DFT results

Cr3Fe2 [C2/m, No. 12], (100) slab, d_slab = 11.4 Å by PET-OMat-S (machine-learned potential) → surface energy σ 3.0 J/m²
CoFe [Cmmm], (010) surface, 16.1 Å film by DFT-PBE → surface energy σ 2.3 J/m²
Li4AlTaO6 [Amm2, No. 38], (010) slab, d_slab = 10.3 Å by DFT-PBEsol → surface energy σ 0.5 J/m²
ordered AlP0.2As0.6Sb0.2 [R3m, No. 160], (11-20) slab, d_slab = 6.1 Å by PBE+D3(BJ) (remark: doubtful: it includes the strain energy of another functional's geometry) → surface energy σ 0.9 J/m²
rock-salt TiC [Fm-3m], (110) surface, 9.1 Å film by WC (remark: doubtful: it includes the strain energy of another functional's geometry) → surface energy σ 4.0 J/m²; vs experiment: TiC (Fm-3m): mean surface energy 1.19 J/m² (polycrystal)
WZ indium monoarsenide, (10-10) slab, d_slab = 11.2 Å by PET-MAD-S 1.6 (machine-learned potential) → surface energy σ 0.5 J/m²; vs experiment: InAs (F-43m): surface energy 0.43 J/m² (single crystal, (110) face, indentation)
ordered In0.5Ga0.5N [P3m1, No. 156], (11-20) slab, d_slab = 10.1 Å by PBE+D4 (remark: doubtful: it includes the strain energy of another functional's geometry) → surface energy σ 1.6 J/m²
HfPtSi [Pnma], (001) surface, 15.1 Å film by PET-OMAD-S (machine-learned potential) → surface energy σ 2.4 J/m²
α-quartz-type beryllium difluoride, (0001) slab, d_slab = 7.0 Å by DFT-PBEsol → surface energy σ 0.9 J/m²
SrCd [Pm-3m, No. 221], (110) slab, d_slab = 11.2 Å by DFT (r2SCAN) → surface energy σ 0.6 J/m²
ordered Hf0.5Zr0.5MoC2 [C2/m, No. 12], (010) slab, d_slab = 4.7 Å by PET-MAD-S 1.6 (machine-learned potential) → surface energy σ 3.2 J/m²
Ag2PdO2 [Immm], (010) surface, 9.1 Å film by DFT-PBE → surface energy σ 0.7 J/m²